Simulation summary

## rhombohedral Pr2CoSi (#160)
r2SCAN+rVV10 results
barrier to sliding: 1.97 meV/Å²
barrier to sliding, at the harder gap if there are two: 1.97 meV/Å²

## Nb2PdSe6 (Cmc21)
r2SCAN+rVV10 results
barrier to sliding: 2.33 meV/Å²
barrier to sliding, at the harder gap if there are two: 2.33 meV/Å²